DFT results

Compound & System & Method & Remark & Shortest cell edge in the pseudocubic setting [Å] & Intermediate pseudo-cubic cell parameter [Å] & Maximum pseudocubic lattice parameter [Å] \\
\hline
tetragonal P42/nmc HfO$_2$ co-doped with Gd on 12.5% of cation sites and F on 6.25% of anion sites & σ = 0, single SQS configuration, Hf$_{28}$Gd$_4$O$_{60}$F$_4$ & PBEsol & not checked against measurements; the tetragonal cell is distorted, and is tetragonal only on average & 5.107 & 5.124 & 5.198 \\
polar o-HfO$_2$ with 6.25% of the cations replaced by Ca and 3.12% of the O sites left vacant as compensation & lattice-matched to the polar phase's (001) plane under +2% biaxial strain, own minimum-energy orientation, cation disorder from a single Hf$_{30}$Ca$_2$O$_{62}$ SQS & r²SCAN+rVV10 & not checked against measurements & 4.972 & 5.123 & 5.346 \\
ZrO$_2$ + 3.12 at.% Sr + 3.12 at.% W (cation basis), orthorhombic Pbca, antipolar & σ = 0, single SQS configuration, Zr$_{30}$SrWO$_{64}$ & r2SCAN & not checked against measurements & 5.058 & 5.111 & 5.275 \\